Simulation summary

r2SCAN+rVV10 gives CsGeF3 (R3m) a mean atomic volume of 20.3 A^3/atom.